HSE predicts that substitutional As on the Si site in glassy Si–O (33.3 at.% Si and 66.7 at.% O) (site average) (remark: this method failed its lab check; a learned potential made the glass; HSE06 spreads holes too much in silica) has an effective correlation energy U (charge 0) of 0.04 eV.